Relaxed structures from a DFT study of an O vacancy near the interface of amorphous Al2O3 on monolayer WSe2

They can include metastable forms and reference structures, such as a clean host or a free molecule. Learned potentials proposed many of the starting structures, and made any amorphous part.

A periodic cell (Al64H8O99Se32W16), relaxed in HSE06+D3(BJ):
219
Lattice="13.1978 0 0 0 11.4296 0 0 0 19.3007" pbc="T T T"
Se 0.713 0.892 1.633
Se 4.002 0.903 1.589
Se 7.314 0.908 1.594
Se 10.607 0.905 1.633
Se 2.347 3.745 1.607
Se 5.659 3.743 1.603
Se 8.954 3.764 1.639
Se 0.691 6.607 1.623
Se 4.005 6.587 1.572
Se 7.318 6.594 1.589
Se 10.603 6.627 1.641
Se 2.344 9.469 1.579
Se 5.657 9.472 1.565
Se 8.964 9.472 1.593
Se 12.247 9.479 1.61
Se 12.243 3.783 1.674
W 5.658 5.657 3.243
W 4.005 8.503 3.21
W 7.299 8.51 3.225
W 2.372 11.366 3.25
W 5.656 11.376 3.232
W 0.717 2.807 3.287
W 4.001 2.8 3.258
W 7.304 2.8 3.27
W 10.594 2.806 3.295
W 2.366 5.649 3.25
W 8.951 5.667 3.281
W 12.245 5.677 3.301
W 0.707 8.526 3.253
W 10.603 8.529 3.273
W 8.944 11.371 3.258
W 12.258 11.372 3.278
Se 0.728 0.889 4.909
Se 4.017 0.889 4.903
Se 7.291 0.887 4.908
Se 10.589 0.882 4.923
Se 2.369 3.759 4.929
Se 5.648 3.758 4.911
Se 8.938 3.756 4.94
Se 12.256 3.757 4.947
Se 0.73 6.62 4.904
Se 4.014 6.614 4.885
Se 7.287 6.626 4.904
Se 10.591 6.636 4.94
Se 2.385 9.449 4.88
Se 5.637 9.46 4.862
Se 8.922 9.458 4.891
Se 12.262 9.471 4.923
H 1.346 7.377 7.05
H 1.594 11.181 7.065
H 9.565 6.281 7.434
O 12.326 0.599 7.707
H 7.422 8.481 7.793
O 6.95 9.327 7.805
O 9.702 10.239 7.814
O 1.422 10.56 7.779
O 1.384 2.26 7.913
O 9.461 5.483 7.95
O 1.316 7.589 7.995
Al 10.617 0.366 8.057
O 9.112 1.142 8.155
O 6.849 6.171 8.209
O 4.226 7.5 8.162
O 6.605 0.445 8.262
O 7.125 3.426 8.266
O 4.288 1.961 8.353
O 11.674 3.284 8.362
O 12.034 6.032 8.411
Al 8.01 10.872 8.382
Al 12.958 2.195 8.468
O 4.419 4.72 8.532
Al 5.306 8.942 8.502
O 12.132 8.947 8.462
Al 5.426 3.294 8.65
O 4.226 10.331 8.552
Al 12.971 10.568 8.617
Al 7.95 5.003 8.82
Al 12.903 7.377 8.827
Al 5.052 0.44 8.948
Al 10.913 4.771 8.86
Al 2.615 2.04 9.041
Al 8.336 2.382 9.04
Al 5.34 6.302 8.96
Al 2.712 7.341 9.054
Al 10.547 9.431 9.132
Al 2.438 10.345 9.264
O 9.349 3.75 9.542
O 11.335 11.031 9.668
O 2.353 5.835 9.874
O 5.916 8.063 9.88
O 2.721 0.506 9.974
O 9.736 8.218 10.005
O 0.734 10.132 10.033
O 2.859 8.776 10.112
O 8.305 10.472 10.108
O 13.149 1.747 10.231
Al 3.618 4.545 10.183
O 7.82 1.74 10.547
O 2.495 3.148 10.45
O 5.375 3.329 10.462
O 0.296 7.395 10.539
O 5.107 0.677 10.694
O 7.602 5.025 10.651
O 10.627 5.531 10.698
O 4.821 5.841 10.697
Al 11.944 0.738 11.141
Al 1.176 5.936 11.221
Al 8.569 9.038 11.244
Al 9.23 4.452 11.27
Al 8.632 0.291 11.422
Al 6.274 1.8 11.441
O 0.138 4.481 11.37
Al 10.605 7.241 11.39
Al 0.005 9.181 11.35
Al 6.05 4.686 11.55
Al 3.53 0.726 11.619
O 10.264 1.053 11.612
Al 0.896 2.727 11.566
Al 5.847 7.891 11.56
O 11.538 8.762 11.74
Al 2.974 8.987 11.856
O 8.994 7.485 12.119
O 10.439 3.526 12.226
Al 11.752 4.726 12.215
O 6.939 9.065 12.214
O 12.607 10.817 12.234
O 9.32 10.201 12.33
O 4.288 7.997 12.353
O 3.62 10.524 12.423
O 7.114 0.507 12.47
O 1.801 1.04 12.499
O 2.404 5.992 12.524
O 1.348 8.862 12.513
O 12.544 1.855 12.631
O 6.639 3.235 12.604
O 6.263 6.415 12.551
O 11.618 6.443 12.719
O 4.236 1.866 12.843
O 4.489 4.515 12.821
Al 4.275 6.309 12.857
O 1.773 3.416 13.142
O 8.634 5.084 13.086
Al 10.923 9.999 13.059
Al 10.604 1.934 13.224
Al 7.92 6.681 13.199
Al 0.245 0.513 13.492
O 8.76 2.161 13.787
Al 2.697 1.935 13.881
Al 5.239 3.135 13.873
Al 7.95 3.709 13.885
O 12.252 4.276 13.872
Al 2.791 4.812 13.936
O 10.873 0.084 14.034
Al 7.048 9.43 13.956
Al 7.532 0.932 14.093
Al 1.156 8.981 14.248
Al 3.919 10.476 14.168
Al 11.776 7.064 14.322
O 10.96 8.681 14.393
Al 0.494 3.556 14.455
O 7.694 7.844 14.508
O 3.908 6.21 14.617
O 0.451 10.532 14.693
O 7.881 10.765 14.716
O 2.83 9.184 14.776
O 5.457 9.856 14.757
O 3.269 0.519 14.902
O 6.131 1.726 14.866
O 0.876 1.829 14.864
O 3.638 3.316 14.912
O 6.573 4.238 14.857
O 0.217 7.634 14.902
O 11.023 2.286 15.008
O 1.472 4.921 15.111
Al 11.23 4.032 15.341
O 11.159 5.923 15.528
Al 10.58 0.597 15.711
O 9.464 4.128 15.896
Al 4.955 6.606 16.02
Al 10.535 8.918 16.135
O 8.867 1.144 16.315
O 12.856 3.598 16.275
Al 7.569 7.461 16.324
O 12.173 0.439 16.542
O 9.852 10.439 16.506
Al 0.166 10.535 16.525
Al 8.125 10.821 16.498
Al 6.064 1.671 16.646
Al 0.157 1.788 16.64
Al 6.648 4.711 16.572
O 9.445 7.632 16.582
Al 3.037 9.065 16.556
Al 5.586 9.831 16.643
Al 3.143 0.619 16.678
Al 3.688 3.588 16.729
Al 9.746 5.856 16.74
Al 0.179 7.774 16.73
Al 0.946 4.8 16.786
Al 8.914 2.768 16.948
O 4.872 4.889 16.937
O 4.424 8.104 16.857
O 12.155 9.044 16.869
O 7.216 9.158 16.86
O 6.482 0.02 17.049
O 1.365 9.097 16.979
O 3.927 10.518 17.043
O 1.426 0.502 17.079
O 4.324 1.934 17.102
O 7.946 5.799 17.074
O 7.121 3.033 17.206
O 2.124 3.7 17.428
O 0.419 6.274 17.481
O 10.146 2.762 18.194
O 10.645 5.353 18.169
H 11.555 5.66 18.199
H 11.657 2.267 18.33
O 12.661 2.1 18.382
H 10.379 3.706 18.37
H 13.021 2.809 18.926

A periodic cell (Al128H16O199Se64W32, charge +2), relaxed in HSE06+D3(BJ):
439
Lattice="13.1978 11.4296 0 -13.1978 11.4296 0 0 0 19.3007" pbc="T T T"
Se 2.246 3.665 1.624
Se -5.976 6.518 1.613
Se 0.586 6.526 1.641
Se 3.908 6.509 1.588
Se 7.22 6.519 1.611
Se -7.638 9.393 1.586
Se -4.331 9.396 1.617
Se -1.05 9.4 1.628
Se 2.25 9.388 1.593
Se 5.563 9.396 1.589
Se 8.868 9.402 1.621
Se 0.615 12.238 1.647
Se -9.293 12.251 1.608
Se -5.981 12.257 1.619
Se 3.913 12.252 1.606
Se 7.222 12.262 1.626
Se -7.638 15.093 1.622
Se 2.253 15.099 1.615
Se 5.568 15.096 1.625
Se 3.911 17.942 1.587
Se 0.59 17.962 1.633
Se -1.051 20.838 1.631
Se 2.248 20.823 1.596
Se 0.612 0.812 1.655
Se -1.063 3.711 1.708
Se -2.694 6.55 1.676
Se -2.688 12.26 1.651
Se 10.511 12.267 1.662
Se -4.344 15.113 1.659
Se -1.057 15.136 1.685
Se 8.858 15.116 1.669
Se -2.696 17.985 1.67
W -9.291 8.424 3.229
W -5.998 8.435 3.248
W 3.91 8.422 3.228
W 7.202 8.434 3.249
W -2.702 2.733 3.33
W 0.615 2.727 3.307
W -4.348 5.59 3.311
W -1.051 5.602 3.332
W 2.267 5.572 3.264
W 5.557 5.576 3.261
W 0.609 8.448 3.267
W -2.692 8.457 3.297
W -10.926 11.289 3.268
W -7.641 11.296 3.255
W -4.35 11.294 3.282
W -1.036 11.293 3.294
W 2.278 11.287 3.261
W 5.56 11.297 3.259
W 8.85 11.296 3.29
W 12.162 11.297 3.303
W -9.296 14.15 3.274
W -5.994 14.15 3.291
W -2.698 14.16 3.313
W 0.618 14.16 3.294
W 3.904 14.152 3.271
W 7.207 14.154 3.299
W -4.347 17.018 3.302
W -1.05 17.028 3.316
W 2.267 17.005 3.258
W 5.557 17.01 3.264
W -2.693 19.886 3.297
W 0.607 19.878 3.266
Se 0.635 0.811 4.932
Se 2.271 3.682 4.944
Se 0.638 6.544 4.921
Se 3.913 6.532 4.901
Se 7.187 6.546 4.923
Se -6.014 6.552 4.927
Se -7.661 9.38 4.886
Se -4.372 9.382 4.914
Se -1.028 9.396 4.942
Se 2.289 9.372 4.892
Se 5.539 9.378 4.889
Se 8.826 9.379 4.918
Se -9.28 12.242 4.922
Se -6.006 12.239 4.93
Se -2.699 12.24 4.942
Se 0.637 12.245 4.914
Se 3.916 12.244 4.919
Se 7.194 12.241 4.936
Se -7.651 15.108 4.929
Se 2.27 15.115 4.935
Se 5.545 15.112 4.932
Se 0.633 17.972 4.916
Se 3.909 17.964 4.902
Se -1.028 20.823 4.943
Se 2.284 20.8 4.896
Se -1.034 3.682 4.976
Se -2.705 6.566 4.964
Se 10.5 12.237 4.957
Se -4.357 15.107 4.957
Se -1.033 15.11 4.96
Se 8.837 15.113 4.972
Se -2.702 17.988 4.957
H 1.264 7.389 6.984
H 1.589 11.156 6.99
H 1.354 18.801 7.037
H -11.429 10.959 7.124
H -3.588 6.257 7.43
H -3.72 17.634 7.393
H -5.738 8.508 7.728
O 1.418 10.592 7.749
O 12.353 11.994 7.712
O -0.86 12.08 7.68
H 7.444 8.496 7.798
O -6.217 9.348 7.796
O 9.7 10.248 7.785
O -3.47 10.296 7.758
O 1.401 2.172 7.923
O -3.69 5.454 7.94
O 1.263 7.653 7.919
O 6.962 9.333 7.867
O -11.711 10.451 7.887
O 1.379 13.761 7.891
Al 10.639 11.796 8.035
Al -2.58 11.874 8.005
O -3.803 16.864 7.954
O 1.315 18.952 7.992
O 4.187 7.467 8.08
O 4.25 18.915 8.098
O 6.788 6.097 8.198
O -6.28 6.152 8.151
O -4.119 12.58 8.171
O 9.142 12.563 8.246
O -1.483 3.274 8.342
O 6.654 11.896 8.286
O 4.335 13.411 8.316
O -6.132 14.792 8.271
O 7.148 14.846 8.303
O -1.141 6.048 8.375
O -1.069 9.02 8.437
Al -5.157 10.885 8.363
Al 8.046 10.889 8.395
O -6.6 11.844 8.358
O -8.947 13.274 8.382
O -1.575 14.688 8.375
O -1.219 17.452 8.35
O -1.062 20.384 8.379
Al -0.223 2.158 8.453
O 4.358 4.644 8.509
Al -7.867 8.921 8.477
Al 5.282 8.904 8.452
O 4.247 10.332 8.522
Al -0.237 13.658 8.454
O 4.456 16.175 8.499
O -9.002 10.24 8.628
Al -0.228 10.626 8.595
Al -7.836 14.631 8.641
Al 5.45 14.748 8.649
Al -0.185 21.97 8.626
Al -2.231 4.763 8.83
Al -5.2 4.992 8.808
Al -0.332 7.436 8.772
Al -2.326 16.189 8.823
Al -5.315 16.361 8.812
Al -0.339 18.801 8.751
Al 5.276 6.258 8.932
Al 2.665 7.381 8.948
Al 5.078 11.874 8.909
Al 5.412 17.754 8.894
Al -8.176 11.773 9.002
Al 2.654 13.514 8.96
Al 2.755 18.711 9.004
Al 10.573 9.432 9.068
Al -2.654 9.517 9.105
Al -10.604 13.347 9.084
Al -4.945 13.759 9.089
Al 8.331 13.8 9.102
Al 2.44 10.381 9.214
Al -10.759 10.194 9.441
O -3.817 3.731 9.545
O -1.851 11.113 9.649
O -3.912 15.136 9.561
O 11.347 11.006 9.669
O 2.252 5.898 9.788
O -7.265 8.022 9.827
O 5.809 7.954 9.826
O 2.358 17.228 9.85
O -3.39 8.206 9.904
O 2.741 11.979 9.897
O 2.824 8.79 10.03
O 0.738 10.206 10.019
O -3.419 19.66 9.972
Al 3.435 4.572 10.066
O -4.733 10.456 10.089
O 8.394 10.501 10.137
O -10.506 11.841 10.053
O 0.698 21.49 10.085
O -0.075 1.73 10.239
O -0.031 13.231 10.236
Al 3.692 16.03 10.154
O 2.836 19.988 10.242
O 2.412 3.148 10.391
O -7.813 14.585 10.431
O 2.561 14.605 10.386
O 0.197 7.455 10.514
O 5.349 14.831 10.489
O 0.111 18.823 10.498
O -5.417 13.089 10.614
O 7.773 13.197 10.629
O 4.955 17.34 10.637
O -5.538 5.044 10.651
O -2.5 5.532 10.682
O 4.724 5.726 10.676
O 5.126 12.127 10.652
O -5.666 16.391 10.665
O -2.587 16.937 10.671
O -8.111 11.897 10.751
Al -4.597 8.958 11.145
Al -1.244 12.224 11.146
Al 1.075 17.425 11.093
Al -3.909 4.466 11.236
Al 1.109 5.994 11.178
Al 8.577 9.009 11.175
Al 11.938 12.122 11.15
Al -4.001 15.878 11.247
O 0.125 4.504 11.315
Al -2.447 7.286 11.29
Al -0.017 9.271 11.334
O 0.132 15.917 11.263
Al -4.589 11.68 11.44
Al 8.573 11.753 11.441
Al -7.025 13.105 11.436
Al 1.009 14.24 11.446
Al -2.593 18.659 11.36
Al -0.055 20.602 11.421
Al 0.855 2.779 11.495
Al -7.411 7.698 11.507
Al 5.795 7.889 11.516
Al 3.541 12.201 11.534
Al 6.175 13.288 11.495
Al -7.254 15.975 11.473
Al 6.086 16.208 11.554
O -1.709 8.907 11.706
Al -9.699 11.863 11.697
O -2.948 12.399 11.675
O 10.243 12.368 11.688
Al 2.952 9.002 11.772
O -1.758 20.209 11.836
O -4.031 7.484 12.026
O -6.227 8.926 12.015
O 6.914 9.082 12.013
O -4.243 18.869 12.027
Al -1.444 16.142 12.13
Al 2.895 19.785 12.063
O -2.708 3.496 12.157
Al -1.437 4.767 12.179
O -0.565 10.89 12.247
O -2.783 14.962 12.232
O 4.225 7.966 12.281
O 3.613 10.551 12.309
O -0.64 22.224 12.269
O 2.389 5.925 12.439
O -9.649 10.184 12.4
O 1.875 12.595 12.429
O 2.163 17.835 12.418
O 6.199 6.422 12.517
O 1.342 8.893 12.464
O -4.063 10.12 12.492
O 9.096 10.1 12.549
O -6.105 11.782 12.534
O 7.079 11.892 12.541
O -0.643 1.824 12.65
O -6.681 6.369 12.619
O -11.378 12.261 12.585
O -6.636 14.552 12.571
O 6.651 14.746 12.615
O 1.235 20.254 12.6
O -1.445 6.523 12.653
O -8.736 7.767 12.674
O -0.675 13.316 12.674
O 4.362 13.377 12.735
O -1.627 17.844 12.707
O 4.457 4.413 12.77
Al 4.252 6.247 12.752
O -8.964 13.139 12.821
O 1.943 15.008 12.986
O 4.58 16.234 12.999
O 1.748 3.314 13.063
O -4.391 5.126 13.112
Al 10.844 9.997 13.132
Al -2.315 10.104 13.078
O -4.624 16.527 13.106
Al -5.343 18.139 13.127
Al -5.036 6.763 13.164
Al -2.647 13.384 13.241
Al 10.633 13.388 13.213
Al 0.351 12.02 13.429
Al 0.261 0.451 13.494
Al -5.805 9.67 13.6
Al 7.374 9.744 13.613
Al 2.776 16.641 13.646
Al -5.389 15.122 13.739
O -0.933 4.311 13.822
Al 2.785 4.708 13.82
Al 2.834 13.452 13.828
O -4.509 13.623 13.786
O 8.772 13.664 13.777
Al -8.035 14.461 13.839
Al 7.993 15.226 13.85
O -0.781 15.73 13.751
Al 5.135 17.914 13.824
Al -10.521 13.219 13.877
Al 5.264 14.695 13.882
Al 4.005 10.477 14.032
Al -9.263 10.262 14.104
O 10.868 11.494 14.107
O -2.401 11.643 14.089
Al -5.719 12.398 14.116
Al 7.536 12.487 14.11
Al 1.237 9.042 14.21
Al -1.359 7.158 14.267
Al 0.703 15.059 14.293
Al -1.451 18.496 14.293
Al 1.138 20.387 14.325
Al 0.475 3.499 14.392
O 7.689 8.023 14.356
O -5.26 8.051 14.351
O -2.155 8.797 14.378
O 3.955 6.082 14.523
O -2.334 20.058 14.471
O -7.607 9.919 14.605
O 5.62 10.024 14.562
O 0.568 10.626 14.629
O 2.95 9.177 14.667
O 0.434 21.944 14.747
O -5.246 10.879 14.806
O 7.955 10.945 14.802
O 3.389 11.955 14.791
O 1.066 13.365 14.777
O -6.69 15.601 14.802
O 6.618 15.803 14.818
O 3.687 17.651 14.815
O 0.942 1.818 14.892
O 3.591 3.183 14.855
O 0.277 7.706 14.859
O -10.353 9.022 14.86
O -9.896 11.769 14.872
O -7.121 13.138 14.899
O 6.187 13.302 14.901
O 3.744 14.666 14.916
O -2.169 2.349 14.96
O 1.503 4.862 15.029
O 1.539 16.441 14.984
O 0.133 19.057 14.967
O -2.387 13.956 15.054
Al -1.666 15.496 15.223
Al -1.948 4.105 15.302
O -2.036 6.013 15.44
O -2.166 17.212 15.417
O -7.265 6.974 15.496
Al 10.711 12.129 15.754
Al -2.572 12.189 15.79
O -3.696 4.229 15.934
Al 4.722 6.301 16.087
Al -5.534 7.682 16.096
Al 7.638 7.792 16.106
Al -2.556 9.046 16.125
O -0.38 3.646 16.218
O -0.218 15.067 16.175
Al -2.659 20.356 16.209
Al 5.812 10.246 16.35
Al 4.474 17.875 16.348
O 6.556 6.425 16.357
Al -7.404 10.113 16.378
O -0.876 12.05 16.436
O -3.685 7.781 16.524
Al 3.163 8.969 16.453
Al 0.277 10.633 16.453
O -4.252 12.713 16.484
O 9.062 12.678 16.451
Al -6.468 16.043 16.49
Al 6.723 16.2 16.521
O 9.918 10.458 16.586
O -3.227 10.567 16.562
Al -4.947 10.953 16.56
Al 8.28 11.02 16.552
Al -9.989 11.853 16.631
Al 3.283 11.997 16.568
O 12.282 11.988 16.599
Al 0.402 13.326 16.601
O -4.536 16.07 16.597
O -3.85 18.996 16.619
Al 0.218 22.039 16.569
Al 0.381 1.898 16.72
Al 3.584 3.412 16.66
Al 0.919 4.81 16.687
Al -3.44 6 16.664
Al 0.291 7.857 16.683
Al -10.178 8.91 16.668
Al -7.19 13.137 16.676
Al 6.147 13.277 16.676
Al 3.73 14.949 16.672
Al 1.044 16.299 16.665
O -5.959 9.238 16.828
O -0.925 9.157 16.834
O 1.482 9.188 16.85
O 7.227 9.326 16.803
Al -3.294 17.329 16.796
Al 0.179 19.241 16.792
O 4.812 4.669 16.855
O -5.315 6.029 16.86
O 4.095 7.653 16.895
O 4.116 10.436 16.867
O -9.108 10.308 16.96
O 1.58 11.968 17.003
Al 9.054 14.314 17.027
O 4.95 16.244 16.969
O -1.088 20.436 16.968
O 1.327 20.591 17
O -6.617 11.557 17.072
O 6.639 11.664 17.061
O -11.672 11.884 17.111
O -8.932 13.234 17.093
O 4.396 13.335 17.116
Al -4.379 14.314 17.189
O 7.236 14.596 17.215
O 1.955 3.475 17.269
O -6.199 14.433 17.341
O 2.147 15.113 17.308
O 0.513 6.322 17.383
O 0.38 17.679 17.432
O 3.691 18.961 17.361
O -2.609 5.539 18.137
O -2.907 14.368 18.122
H -1.393 17.205 18.147
H -1.723 5.888 18.248
O -2.328 16.953 18.162
O -2.906 2.932 18.252
O -0.283 13.647 18.343
H -1.266 13.824 18.327
O -0.366 2.226 18.418
H -1.359 2.419 18.375
H -2.711 3.886 18.41
H -2.665 15.279 18.381
H 0.032 2.88 19
H 0.123 14.274 18.95
